DFT results

Formula, Symmetry, Case, Method, Remark, "Lowest resonance frequency of phonon scattering from scattering phase shifts, sharp and broad resonances alike [THz]"
3C-SiC, No. 216, "scandium on the carbon site (Sc_C), q = +3, off-site relaxation to a geometry resembling Sc_i + neighboring vacancy", PBEsol (partly with r²SCAN force constants) + T-matrix, "not checked against measurements; the defect's scattering is probably a little low; a charged defect's resonance can depend on the cell's size; from a small supercell, whose images affect the defect strongly", 2.3